CuAl2-type AgIn2 (under uniaxial strain of -1.5% in the [001] direction) was studied in HSE06 hybrid DFT (remark: doubtful: the k-mesh, or the interpolation on it, may be too coarse), where its E(ε) − E(0) equals 0.667 meV per atom and its tension-positive uniaxial stress equals -1.098 GPa. Ta5W4Mo in P4/mmm (+1.5% uniaxial strain along [110]) was studied in r2SCAN meta-GGA, where its volume per atom equals 16.8 Å3/atom. Within DFT (PBEsol), CrWN2 in Pmm2, No. 25 (+0.8% (001) biaxial strain) is found to have a volume per atom of 9.1 Å3/atom. In3ScO6 in R-3, No. 148 was studied in MACE-MPA-0 (machine-learned potential), where its enthalpy of formation equals -2.19 eV per atom. Within HSE06 hybrid DFT, Mg2Pb3Se3S2 in Imm2, No. 44 (under uniaxial strain of +1.5% in the [100] direction) is found to have a computed E_gap of 1.28 eV. NiPd2Fe in P4/mmm was studied in DFT-LDA, where its net magnetic moment μ equals 1.11 μ_B/atom. Mg2HgBeTe4 in P3m1 was studied in WC, where its computed min. direct gap equals 0.828 eV. Mo2VSe2Te4 in P3m1, No. 156 (under biaxial strain of +2% in the (0001) plane, other dimensions fixed) was studied in revTPSS, where its computed E_gap equals 0.00 eV.